First-principles data

Task: estimate the HSE06 result for Mn_i diffusion in germanium (Ge) (path: the lowest for long-range travel, charge +2) (remark: the same calculation in r2SCAN missed its lab check).
Answer: migration volume (positive if pressure raises the barrier) 4.8 Å^3, strain derivative of the migration barrier for biaxial strain in the (001) plane (tensile positive) -28 meV/%, smallest signed change in migration barrier per unit tensile strain over all orientations, uniaxial stress along [110] -22 meV/% and (∂Em/∂ε)_max over orientations, uniaxial stress along [110], tension positive -5 meV/%

Q: What does PBEsol give for Li migration by the interstitial mechanism in InGaZnO4 (P2/m) (with its cations ordered, path: the lowest for long-range travel along one line, charge +1) (remark: a rival form or path lies close; not checked against measurements)?
A: The migration volume (positive if pressure raises the barrier) is 2.5 Å^3, the strain derivative of the migration barrier for biaxial strain in the (001) plane (tensile positive) is 2 meV/% and the dE_m/dε (uniaxial stress ∥ [100], tensile ε > 0) is -36 meV/%.

Task: estimate the PBEsol result for C migration by the interstitial mechanism in monoclinic ZrO2 (P21/c) (path: the lowest for long-range travel along one line, charge +4) (remark: a rival form or path lies close; not checked against measurements).
Answer: migration volume (positive if pressure raises the barrier) -14.4 Å^3, strain derivative of the migration barrier for biaxial strain in the (001) plane (tensile positive) -78 meV/% and dE_m/dε (uniaxial stress ∥ [100], tensile ε > 0) 206 meV/%

Q: What does RPBE give for diffusion of the W_Ni-V_Ni complex in MnP-type nickel monosilicide (path: the lowest for long-range travel along one line) (remark: a rival form or path lies close; not checked against measurements)?
A: The migration volume (positive if pressure raises the barrier) is -3.2 Å^3, the strain derivative of the migration barrier for biaxial strain in the (001) plane (tensile positive) is -186 meV/% and the dE_m/dε (uniaxial stress ∥ [100], tensile ε > 0) is 66 meV/%.

Task: estimate the HSE06 result for H_i diffusion in wurtzite beryllia (P63mc) (path: the lowest for long-range travel within one plane, charge +1) (remark: a rival form or path lies close; not checked against measurements).
Answer: migration volume (positive if pressure raises the barrier) -1.6 Å^3, strain derivative of the migration barrier for biaxial strain in the (001) plane (tensile positive) 28 meV/%, smallest signed change in migration barrier per unit tensile strain over all orientations, uniaxial stress along [100] -10 meV/% and (∂Em/∂ε)_max over orientations, uniaxial stress along [100], tension positive 52 meV/%

Task: estimate the PBEsol result for diffusion of the Ti_Ga-V_Ga complex in gallium(III) arsenide (GaAs) (path: the lowest for long-range travel, charge -2) (remark: a rival form or path lies close; the same calculation in r2SCAN missed its lab check).
Answer: migration volume (positive if pressure raises the barrier) 2.8 Å^3, strain derivative of the migration barrier for biaxial strain in the (001) plane (tensile positive), minimum over orientations -32 meV/%, dE_m/dε for in-plane biaxial strain, (001) plane (ε > 0 in tension, max. over orientations) 15 meV/%, smallest signed change in migration barrier per unit tensile strain over all orientations, uniaxial stress along [110] -38 meV/% and (∂Em/∂ε)_max over orientations, uniaxial stress along [110], tension positive 20 meV/%

Q: What does r²SCAN give for diffusion of the Fe_La-V_La complex in A-lanthana (path: the lowest for long-range travel within one plane, charge -3) (remark: a rival form or path lies close; not checked against measurements)?
A: The migration volume (positive if pressure raises the barrier) is 6.2 Å^3.

Q: What does PBEsol give for diffusion of the In_Ga-V_Ga complex in gallium(III) nitride (GaN) (path: the lowest for long-range travel within one plane, charge -3) (remark: a rival form or path lies close; not checked against measurements)?
A: The migration volume (positive if pressure raises the barrier) is -2.8 Å^3, the strain derivative of the migration barrier for biaxial strain in the (001) plane (tensile positive) is 61 meV/%, the smallest signed change in migration barrier per unit tensile strain over all orientations, uniaxial stress along [100] is -36 meV/% and the (∂Em/∂ε)_max over orientations, uniaxial stress along [100], tension positive is 122 meV/%.

Q: What does HSE06 give for diffusion of the Si_Al-V_Al complex in theta-aluminum oxide (path: the lowest for long-range travel along one line, charge -2) (remark: a rival form or path lies close; not checked against measurements)?
A: The migration volume (positive if pressure raises the barrier) is 1.4 Å^3, the strain derivative of the migration barrier for biaxial strain in the (001) plane (tensile positive) is -169 meV/% and the dE_m/dε (uniaxial stress ∥ [100], tensile ε > 0) is 56 meV/%.

Q: What does HSE06 give for diffusion of the Cl_O-V_O complex in zircon-type hafnium orthosilicate (path: the lowest for long-range travel, charge +3) (remark: a rival form or path lies close; not checked against measurements)?
A: The migration volume (positive if pressure raises the barrier) is 3.6 Å^3, the strain derivative of the migration barrier for biaxial strain in the (001) plane (tensile positive) is -35 meV/%, the smallest signed change in migration barrier per unit tensile strain over all orientations, uniaxial stress along [100] is -159 meV/% and the (∂Em/∂ε)_max over orientations, uniaxial stress along [100], tension positive is 126 meV/%.

Q: What does RPBE give for diffusion of the Ag_Ru-V_Ru complex in ruthenium metal (Ru) (path: the lowest for long-range travel) (remark: a rival form or path lies close; the same calculation in PBEsol missed its lab check)?
A: The migration volume (positive if pressure raises the barrier) is 2.8 Å^3, the strain derivative of the migration barrier for biaxial strain in the (001) plane (tensile positive) is -97 meV/%, the smallest signed change in migration barrier per unit tensile strain over all orientations, uniaxial stress along [100] is -66 meV/% and the (∂Em/∂ε)_max over orientations, uniaxial stress along [100], tension positive is 6 meV/%.

Q: What does HSE06 give for Be migration by the interstitial mechanism in C (Fd-3m) (path: the lowest for long-range travel, charge +2) (remark: the same calculation in r2SCAN missed its lab check)?
A: The migration volume (positive if pressure raises the barrier) is 1.3 Å^3, the strain derivative of the migration barrier for biaxial strain in the (001) plane (tensile positive) is -65 meV/%, the smallest signed change in migration barrier per unit tensile strain over all orientations, uniaxial stress along [110] is -73 meV/% and the (∂Em/∂ε)_max over orientations, uniaxial stress along [110], tension positive is 9 meV/%.

Q: What does r²SCAN give for diffusion of the Ag_Ti-V_Ti complex in hexagonal close-packed titanium (path: the lowest for long-range travel within one plane) (remark: a rival form or path lies close; the same calculation in PBEsol missed its lab check)?
A: The migration volume (positive if pressure raises the barrier) is 0.4 Å^3, the strain derivative of the migration barrier for biaxial strain in the (001) plane (tensile positive) is -37 meV/%, the smallest signed change in migration barrier per unit tensile strain over all orientations, uniaxial stress along [100] is -52 meV/% and the (∂Em/∂ε)_max over orientations, uniaxial stress along [100], tension positive is 70 meV/%.

Task: estimate the PBEsol result for Si migration by the interstitial mechanism in CuAu-I ordered InGaAs2 (P-4m2) (an ordered alloy, path: the lowest for long-range travel within one plane, charge +2) (remark: a rival form or path lies close; not checked against measurements).
Answer: migration volume (positive if pressure raises the barrier) 4.8 Å^3, strain derivative of the migration barrier for biaxial strain in the (001) plane (tensile positive) -85 meV/%, (∂Em/∂ε)_min over orientations, uniaxial stress along [100] in the tetragonal setting, tension positive -89 meV/% and largest (most positive) strain coefficient of the migration barrier over all orientations, uniaxial tension along tetragonal [100] 12 meV/%

Task: estimate the PBEsol result for diffusion of the Si_Ga-V_Ga complex in beta-gallium(III) oxide (C2/m) (path: the lowest for long-range travel within one plane, charge -2) (remark: depends on the cell's size; a rival form or path lies close; not checked against measurements).
Answer: migration volume (positive if pressure raises the barrier) 2.4 Å^3, strain derivative of the migration barrier for biaxial strain in the (001) plane (tensile positive) -126 meV/% and dE_m/dε (uniaxial stress ∥ [100], tensile ε > 0) 13 meV/%

Task: estimate the PBEsol result for Y migration by the vacancy mechanism in bixbyite In2O3 (Ia-3) (path: the lowest for long-range travel, on In's site, paired with a vacancy of In, charge -3) (remark: a rival form or path lies close; not checked against measurements).
Answer: migration volume (positive if pressure raises the barrier) -1.2 Å^3, strain derivative of the migration barrier for biaxial strain in the (001) plane (tensile positive), minimum over orientations -143 meV/%, dE_m/dε for in-plane biaxial strain, (001) plane (ε > 0 in tension, max. over orientations) 162 meV/%, smallest signed change in migration barrier per unit tensile strain over all orientations, uniaxial stress along [110] -57 meV/% and (∂Em/∂ε)_max over orientations, uniaxial stress along [110], tension positive 96 meV/%

Q: What does r²SCAN give for diffusion of the W_Hf-V_Hf complex in o-hafnia (Pca21) (path: the lowest for long-range travel along one line, charge -2) (remark: a rival form or path lies close; not checked against measurements)?
A: The migration volume (positive if pressure raises the barrier) is -0.5 Å^3, the strain derivative of the migration barrier for biaxial strain in the (001) plane (tensile positive) is 160 meV/% and the dE_m/dε (uniaxial stress ∥ [100], tensile ε > 0) is -21 meV/%.

Task: estimate the PBEsol result for Ge migration by the interstitial mechanism in wurtzite AlN (P63mc) (path: the lowest for long-range travel within one plane, charge 0) (remark: a rival form or path lies close; not checked against measurements).
Answer: migration volume (positive if pressure raises the barrier) 0.1 Å^3, strain derivative of the migration barrier for biaxial strain in the (001) plane (tensile positive) 20 meV/%, smallest signed change in migration barrier per unit tensile strain over all orientations, uniaxial stress along [100] -75 meV/% and (∂Em/∂ε)_max over orientations, uniaxial stress along [100], tension positive 171 meV/%

Task: estimate the r²SCAN result for B_i diffusion in molybdenum (Mo) (path: the lowest for long-range travel) (remark: the same calculation in PBEsol missed its lab check).
Answer: migration volume (positive if pressure raises the barrier) 0.6 Å^3, strain derivative of the migration barrier for biaxial strain in the (110) plane (tensile positive), minimum over orientations -66 meV/%, dE_m/dε for in-plane biaxial strain, (110) plane (ε > 0 in tension, max. over orientations) 98 meV/%, smallest signed change in migration barrier per unit tensile strain over all orientations, uniaxial stress along [100] -78 meV/% and (∂Em/∂ε)_max over orientations, uniaxial stress along [100], tension positive 140 meV/%

Task: estimate the HSE06 result for B_i diffusion in silicon (Si) (path: the lowest for long-range travel, charge +1) (remark: a rival form or path lies close; the same calculation in r2SCAN missed its lab check).
Answer: migration volume (positive if pressure raises the barrier) 15.9 Å^3, strain derivative of the migration barrier for biaxial strain in the (001) plane (tensile positive) -122 meV/%, smallest signed change in migration barrier per unit tensile strain over all orientations, uniaxial stress along [110] -82 meV/% and (∂Em/∂ε)_max over orientations, uniaxial stress along [110], tension positive -32 meV/%

Q: What does HSE06 give for H_i diffusion in zinc telluride (ZnTe) (path: the lowest for long-range travel, charge +1) (remark: a rival form or path lies close; not checked against measurements)?
A: The migration volume (positive if pressure raises the barrier) is -8.2 Å^3, the strain derivative of the migration barrier for biaxial strain in the (001) plane (tensile positive), minimum over orientations is 8 meV/%, the dE_m/dε for in-plane biaxial strain, (001) plane (ε > 0 in tension, max. over orientations) is 51 meV/%, the smallest signed change in migration barrier per unit tensile strain over all orientations, uniaxial stress along [110] is 4 meV/% and the (∂Em/∂ε)_max over orientations, uniaxial stress along [110], tension positive is 47 meV/%.

Q: What does PBEsol give for diffusion of the Co_Au-V_Au complex in gold (Au) (path: the lowest for long-range travel) (remark: a rival form or path lies close; this method missed its lab check)?
A: The migration volume (positive if pressure raises the barrier) is 3.8 Å^3, the strain derivative of the migration barrier for biaxial strain in the (111) plane (tensile positive), minimum over orientations is -37 meV/%, the dE_m/dε for in-plane biaxial strain, (111) plane (ε > 0 in tension, max. over orientations) is -15 meV/%, the smallest signed change in migration barrier per unit tensile strain over all orientations, uniaxial stress along [100] is -50 meV/% and the (∂Em/∂ε)_max over orientations, uniaxial stress along [100], tension positive is 20 meV/%.

Q: What does r²SCAN give for diffusion of the Ta_Al-V_Al complex in aluminum (Al) (path: the lowest for long-range travel) (remark: the same calculation in PBEsol missed its lab check)?
A: The migration volume (positive if pressure raises the barrier) is -0.3 Å^3, the strain derivative of the migration barrier for biaxial strain in the (111) plane (tensile positive), minimum over orientations is -16 meV/%, the dE_m/dε for in-plane biaxial strain, (111) plane (ε > 0 in tension, max. over orientations) is 20 meV/%, the smallest signed change in migration barrier per unit tensile strain over all orientations, uniaxial stress along [100] is -92 meV/% and the (∂Em/∂ε)_max over orientations, uniaxial stress along [100], tension positive is 47 meV/%.

Q: What does r²SCAN give for vacancy-mediated vanadium diffusion on the titanium sublattice in C54-titanium disilicide (path: the lowest for long-range travel along one line) (remark: a rival form or path lies close; not checked against measurements)?
A: The migration volume (positive if pressure raises the barrier) is 11.9 Å^3, the strain derivative of the migration barrier for biaxial strain in the (001) plane (tensile positive) is -185 meV/% and the dE_m/dε (uniaxial stress ∥ [100], tensile ε > 0) is -84 meV/%.

Task: estimate the PBEsol result for Si_i diffusion in HZO (HfZrO4) (Pc) (an ordered alloy, path: the lowest for long-range travel along one line, charge +4) (remark: a rival form or path lies close; not checked against measurements).
Answer: migration volume (positive if pressure raises the barrier) -2.3 Å^3, strain derivative of the migration barrier for biaxial strain in the (001) plane (tensile positive) 100 meV/% and dE_m/dε (uniaxial stress ∥ [100], tensile ε > 0) 41 meV/%

Q: What does PBEsol give for C_i diffusion in tungsten (W) (path: the lowest for long-range travel) (remark: this method missed its lab check)?
A: The migration volume (positive if pressure raises the barrier) is 1.2 Å^3, the strain derivative of the migration barrier for biaxial strain in the (110) plane (tensile positive), minimum over orientations is -77 meV/%, the dE_m/dε for in-plane biaxial strain, (110) plane (ε > 0 in tension, max. over orientations) is 68 meV/%, the smallest signed change in migration barrier per unit tensile strain over all orientations, uniaxial stress along [100] is -78 meV/% and the (∂Em/∂ε)_max over orientations, uniaxial stress along [100], tension positive is 124 meV/%.

Task: estimate the r²SCAN result for diffusion of the C_O-V_O complex in C-type scandia (path: the lowest for long-range travel, charge 0) (remark: a rival form or path lies close; not checked against measurements).
Answer: migration volume (positive if pressure raises the barrier) 11.7 Å^3, strain derivative of the migration barrier for biaxial strain in the (001) plane (tensile positive), minimum over orientations -256 meV/%, dE_m/dε for in-plane biaxial strain, (001) plane (ε > 0 in tension, max. over orientations) -88 meV/%, smallest signed change in migration barrier per unit tensile strain over all orientations, uniaxial stress along [110] -144 meV/% and (∂Em/∂ε)_max over orientations, uniaxial stress along [110], tension positive -10 meV/%

Q: What does RPBE give for diffusion of the B_Si-V_Si complex in fluorite-type cobalt disilicide (Fm-3m) (path: the lowest for long-range travel) (remark: a rival form or path lies close; not checked against measurements)?
A: The migration volume (positive if pressure raises the barrier) is 2.7 Å^3, the strain derivative of the migration barrier for biaxial strain in the (001) plane (tensile positive), minimum over orientations is -93 meV/%, the dE_m/dε for in-plane biaxial strain, (001) plane (ε > 0 in tension, max. over orientations) is 21 meV/%, the smallest signed change in migration barrier per unit tensile strain over all orientations, uniaxial stress along [100] is -32 meV/% and the (∂Em/∂ε)_max over orientations, uniaxial stress along [100], tension positive is 37 meV/%.

Q: What does PBEsol give for diffusion of the Mn_Cu-V_Cu complex in copper (Cu) (path: the lowest for long-range travel) (remark: a rival form or path lies close; this method missed its lab check)?
A: The migration volume (positive if pressure raises the barrier) is 1.6 Å^3, the strain derivative of the migration barrier for biaxial strain in the (111) plane (tensile positive) is -21 meV/%, the smallest signed change in migration barrier per unit tensile strain over all orientations, uniaxial stress along [100] is -63 meV/% and the (∂Em/∂ε)_max over orientations, uniaxial stress along [100], tension positive is 32 meV/%.

Q: What does r²SCAN give for Sb_i diffusion in zinc-blende SiGe (an ordered alloy, path: the lowest for long-range travel within one plane, charge -1) (remark: a rival form or path lies close; not checked against measurements)?
A: The migration volume (positive if pressure raises the barrier) is 2.2 Å^3, the strain derivative of the migration barrier for biaxial strain in the (001) plane (tensile positive), minimum over orientations is -129 meV/%, the dE_m/dε for in-plane biaxial strain, (001) plane (ε > 0 in tension, max. over orientations) is 98 meV/%, the smallest signed change in migration barrier per unit tensile strain over all orientations, uniaxial stress along [110] is -98 meV/% and the (∂Em/∂ε)_max over orientations, uniaxial stress along [110], tension positive is 63 meV/%.

Q: What does PBEsol give for diffusion of the Mn_Nb-V_Nb complex in niobium metal (Nb) (path: the lowest for long-range travel) (remark: an unconfirmed saddle; this method missed its lab check)?
A: The migration volume (positive if pressure raises the barrier) is 4.2 Å^3.

Task: estimate the r²SCAN result for diffusion of the B_C-V_C complex in 4H-silicon carbide (path: the lowest for long-range travel within one plane, charge -1) (remark: a rival form or path lies close; not checked against measurements).
Answer: migration volume (positive if pressure raises the barrier) 1.7 Å^3, strain derivative of the migration barrier for biaxial strain in the (001) plane (tensile positive) -161 meV/%, smallest signed change in migration barrier per unit tensile strain over all orientations, uniaxial stress along [100] -186 meV/% and (∂Em/∂ε)_max over orientations, uniaxial stress along [100], tension positive 168 meV/%